{"compound": "La8Pd2Se2S3O", "space_group": "C2/m", "method": "DFT-PBEsol", "average distance d_avg from S to the 6 nearest atoms [Å]": 2.880, "average distance d_avg from O to the 6 nearest atoms [Å]": 2.736}
{"compound": "CSn₃", "space_group": "Pmmn, no. 59", "method": "rev-vdW-DF2", "average DOS within approximately ±0.4 eV of the Fermi level [states/eV per atom]": 0.368}
{"compound": "ZnIn₅Te₈", "space_group": "C2, no. 5", "method": "BEEF-vdW", "average DOS within approximately ±0.4 eV of the Fermi level [states/eV per atom]": 0.415}
{"compound": "Ti₄CoSn", "space_group": "P4/mcc, no. 124", "method": "PET-OMat-S (machine-learned potential)", "bulk modulus [GPa]": 108}
{"compound": "TiIr₂In", "space_group": "I4/mmm, no. 139", "system": "neutral Ti on the Ir site, calculated in a cell of 32 atoms", "method": "DFT-PBEsol", "average DOS within approximately ±0.4 eV of the Fermi level [states/eV per atom]": 0.425}
{"compound": "Mn₃Co (1 1 0) surface", "space_group": "Fm3̄m, no. 225", "system": "7.9 Å thick", "method": "vdW-DF-cx", "work function Φ [eV]": 4.0}
{"compound": "CuSnSb (112̄0) surface", "space_group": "P3m1, no. 156", "system": "6.1 Å thick", "method": "DFT-PBEsol", "computed bandgap [eV]": 0.0}
{"compound": "Ta₂W₂SSe₇", "space_group": "P3m1, no. 156", "system": "neutral vacant Ta site (site 1 of 2), 48-atom simulation cell, with respect to the elemental phases", "method": "DFT (LDA)", "remark": "doubtful: it includes the strain energy of another functional's geometry", "formation energy E_f [eV]": 3.9}
{"compound": "VAl₅", "space_group": "P6₃22, no. 182", "method": "DFT-r2SCAN", "atomic volume [Å³ per atom]": 15}
{"compound": "MoRu₂Si", "space_group": "P4/mmm, no. 123", "system": "neutral vacant Mo site, 32-atom simulation cell, with respect to the elemental phases", "method": "PET-OMat-S (machine-learned potential)", "formation energy E_f [eV]": 2.5}
{"compound": "Ti₂TaMo₂", "space_group": "R3̄m, no. 166", "method": "LDA (VWN)", "average DOS within approximately ±0.2 eV of the Fermi level [states/eV per atom]": 1.180}
{"compound": "Hf₃TiAs₄", "space_group": "P3m1, no. 156", "method": "DFT-PBEsol", "atomic volume [Å³ per atom]": 19}
{"compound": "In₁₅Ga₉Te₁₂AsSe₁₁", "space_group": "P31m, no. 157", "method": "B3LYP", "remark": "doubtful", "largest local spin magnetic moment μ_spin [μ_B]": 0.129}
{"compound": "BaAgCuSeS", "space_group": "C2/m, no. 12", "method": "DFT-HSE06", "remark": "doubtful: the cell and its end members may not have kept one structure", "alloy formation enthalpy from the Cmme parent compounds BaAgCuSe₂ and BaAgCuS₂ [meV/atom]": 7.353}
{"compound": "CaCu₄Zn₂", "space_group": "I4/mmm, no. 139", "method": "DFT-PBEsol", "remark": "without LO-TO splitting", "highest Γ-point phonon frequency [cm-1]": 268}
{"compound": "NbTi₂TeSe₅", "space_group": "Cm, no. 8", "method": "r2SCAN+SOC", "remark": "doubtful: it includes the strain energy of another functional's geometry", "alloy formation enthalpy from the C2/m parent compounds NbTi₂Te₆ and NbTi₂Se₆ [meV/atom]": 2.870}
{"compound": "Ge₂SeTe (0 1 0) surface", "space_group": "Cm, no. 8", "system": "10.1 Å thick", "method": "DFT-r2SCAN", "CBM depth below vacuum [eV]": 4.1}
{"compound": "LaAl₃O₆ (0 0 1) surface", "space_group": "C2/c, no. 15", "system": "8.2 Å thick", "method": "MACE-MPA-0 (machine-learned potential)", "E_surf [J/m^2]": 1.5}
{"compound": "nickel tantalate", "space_group": "P4₂/mnm, no. 136", "system": "Te incorporated on the Ta sublattice, 1/8 substitution", "method": "DFT-HSE06", "remark": "doubtful: it includes the strain energy of another functional's geometry", "ΔE_sub [eV]": 8.3}
{"compound": "GaAl₂As₃ (101̄0) surface", "space_group": "P6₃mc, no. 186", "system": "10.4 Å thick", "method": "PBEsol+D3(BJ)", "remark": "doubtful: it includes the strain energy of another functional's geometry", "E_surf [J/m^2]": 1.0}
{"compound": "SrTl", "system": "thin (110)-oriented layer, thickness of about 8 Å, with substitution of the outermost Sr by Ba", "method": "WC", "work function Φ [eV]": 2.9}
{"compound": "Cd₃HgS₄", "space_group": "Pm, no. 6", "method": "WC", "remark": "doubtful: it includes the strain energy of another functional's geometry", "alloy formation enthalpy from the R3m parent compounds CdS and HgS [meV/atom]": 1.215}
{"compound": "HfNbWC₃ (112̄0) surface", "space_group": "P3m1, no. 156", "system": "6.3 Å thick", "method": "DFT-r2SCAN", "work function Φ [eV]": 3.8}
{"compound": "BeTlBr₃ (0 0 1) surface", "space_group": "C2/m, no. 12", "system": "5.4 Å thick", "method": "DFT-PBEsol", "CBM depth below vacuum [eV]": 2.9}